Computed values

LuScO2Br2 (P4mm, No. 99), isolated sheet, 2-layer-thick film by optB88-vdW (remark: doubtful) => electron affinity 5.0 eV
Y2Hf2O7(0 1 0) slab (C2/m, No. 12), 14.1-Å-thick slab by r2SCAN => electron affinity 1.7 eV